r2SCAN+rVV10 predicts that Au₂O₇Te₂ (No. 32) has an electron mass within layers of 0.73 m_e, an electron density of states mass of 0.88 m_e, an effective density of conduction states at 300 K of 2.1e+19 per cm³, a distance to the next conduction band of 0.44 eV, a hole mass of 3.8 m_e and a hole mass within layers of 4.4 m_e.
r²SCAN predicts that InIrCa₂C (No. 123) has a bulk modulus of 82 GPa.
r2SCAN+rVV10 gives PaSrCl₆ (No. 148) a volume of 30.6 Å³/atom.
r²SCAN gives Al₅AgFe₄ (No. 123) a field gradient Vzz (Ag) of -1.54 ×10²¹ V/m² and a field gradient's asymmetry (Ag) of 0.00.
r²SCAN predicts that PtCuSe₄ (No. 10) has a states at Fermi level with spin-orbit coupling of 0.42 per eV per atom.
r²SCAN gives VTi₂Mg₃N₆ (No. 2) a shear modulus of 156 GPa, a Young's modulus of 367 GPa, a Poisson ratio of 0.17, a density of 4.35 g/cm³, a hydrostatic bulk modulus of 188 GPa and a universal anisotropy index of 0.19.
r²SCAN predicts that PtZrMg (No. 62) has a unscreened plasma energy of free electrons of 3.15 eV, a least unscreened plasma energy over polarisations of 3.04 eV, a lowest plasmon of 14.01 eV, a plasmonic quality −ε1/ε2 at 633 nm of 0.25, a sunlight absorbed by an opaque piece of 40 % and a daylight through a 10 nm film of 26 %.
HSE gives Ca2SnO4 (P42/ncm) a calculated least direct gap of 4.80 eV, a calculated band gap with spin-orbit coupling of 4.77 eV and a calculated least direct gap with spin-orbit coupling of 4.80 eV. In experiments on Ca2SnO4 (Pbam), the band gap is 5.05 eV.
r²SCAN predicts that PdCaF₆ (No. 166) has a hole mass (in the ab plane) of 3.9 m_e and a hole mass (along c) of 11 m_e.
r²SCAN gives AlGaMn₄C₂ (No. 187) a wavelength (dip in reflectance) of 690 nm and a reflectance (dip in reflectance) of 51 %.
r²SCAN gives RhPrSi₂ (No. 63) a reflectance (450 nm) of 41 %, a reflectance (550 nm) of 46 %, a reflectance (633 nm) of 45 % and a reflectance (650 nm) of 45 %.
r²SCAN predicts that Tm₂HoRb₃O₆ (No. 12) has a distance to the next valence band of 0.00 eV.
r²SCAN predicts that Ru₂Br₃Cl₃ (No. 6) has a mean spins with what they induce (Ru) of 0.31 μB.
r²SCAN gives Sc3Zr3RhTe2 (P-62m) an elastic constant (C11) of 164 GPa, an elastic constant (C12) of 81.5 GPa, an elastic constant (C13) of 56.9 GPa, an elastic constant (C33) of 150 GPa and an elastic constant (C44) of 62.1 GPa.
r²SCAN gives GaZnPt₂Y (No. 119) a nearest neighbours (Pt–Ga) of 2.57 Å, a nearest neighbours (Pt–Zn) of 2.57 Å and a nearest neighbours (Y–Pt) of 3.06 Å.
r²SCAN gives AlInSc (No. 187) an elastic constant (C11) of 145 GPa, an elastic constant (C12) of 59.6 GPa, an elastic constant (C13) of 48.7 GPa, an elastic constant (C33) of 123 GPa and an elastic constant (C44) of 63.8 GPa.
r²SCAN gives Zn₂Cu₃Ni₂ (No. 2) a reflectance (450 nm) of 58 %, a reflectance (550 nm) of 60 %, a reflectance (633 nm) of 63 % and a reflectance (650 nm) of 63 %.
r²SCAN predicts that Mn₃Cu₃Se₈ (No. 166) has a volume of 20.0 Å³/atom.
r²SCAN predicts that RbCd2F6 (P-31m) has a calculated band gap of 0.00 eV.
r²SCAN predicts that CuCs₂H₄F₁₀ (No. 14) has a mean Bader charge (Cs) of 0.96 e, a mean Bader charge (Cu) of 1.84 e, a mean Bader charge (H) of 0.75 e and a mean Bader charge (F) of -0.67 e.
r2SCAN+rVV10 predicts that C₁₅H₁₄N₂O₅W (No. 4) has an electrons per atom (filled shells, N 2p) of 3.4, a band centre from the valence band top (filled shells, N 2p) of -4.42 eV, an electrons per atom (filled shells, H 1s) of 0.7, a band centre from the valence band top (filled shells, H 1s) of -5.42 eV, an electrons per atom (filled shells, W 5d) of 5.1 and a band centre from the valence band top (filled shells, W 5d) of -2.22 eV.
HSE predicts that MoBa₃NaO₆ (No. 15) has a calculated band gap of 1.51 eV.
r2SCAN+rVV10 shifted to the HSE06 gap gives C₁₅H₁₆ClCuN₃O₂ (No. 2) a refractive index at long wavelengths of 1.86, an electronic permittivity of 3.47, a refractive index at 589 nm of 1.96, a birefringence at long wavelengths of 0.549, a birefringence at 589 nm of 0.702 and a Abbe number of 10.
r²SCAN gives AmTiSbO6 (P312) a mean Bader basin volume (Am) of 18.4 Å³, a mean Bader basin volume (Ti) of 6.8 Å³, a mean Bader basin volume (Sb) of 8.8 Å³ and a mean Bader basin volume (O) of 14.0 Å³.
r²SCAN gives Au₂AgPtPd₄ (No. 123) a volume of 15.8 Å³/atom.
r²SCAN gives Al₈Fe₄Tb (No. 139) a shear modulus of 89.0 GPa, a Young's modulus of 214 GPa, a Poisson ratio of 0.20, a density of 5.23 g/cm³, a hydrostatic bulk modulus of 119 GPa and a universal anisotropy index of 0.28.
r²SCAN predicts that Ag12Au3Ga (P4/mmm) has a mean Bader basin volume (Ag) of 16.7 Å³, a mean Bader basin volume (Au) of 19.9 Å³ and a mean Bader basin volume (Ga) of 15.6 Å³.
r2SCAN+rVV10 gives TmTlS₂ (No. 166) (remark: 4f levels left out) a gap slope with pressure of -15.9 meV/GPa, a calculated gap slope with log volume of 0.88 eV and a hydrostatic bulk modulus of 55.3 GPa.
r²SCAN gives NiFe₄W (No. 216) a colour CIELAB (L*) of 81, a colour CIELAB (a*) of 1, a colour CIELAB (b*) of 4 and a colour CIELAB (C*) of 4.
r2SCAN+rVV10 gives C₅H₁₃NO (No. 19) a quadrupole coupling size (N) of 3.79 MHz and a highest NQR line (N) of 3.17 MHz.
r²SCAN predicts that TaNbMoCr (F-43m) has a shear modulus of 85.6 GPa, a Young's modulus of 223 GPa, a Poisson ratio of 0.30, a density of 11 g/cm³, a hydrostatic bulk modulus of 191 GPa and a universal anisotropy index of 0.26.
r2SCAN+rVV10 gives Y₃P₂Te (No. 194) a mean Bader charge (Y) of 1.78 e, a mean Bader charge (P) of -1.98 e and a mean Bader charge (Te) of -1.37 e.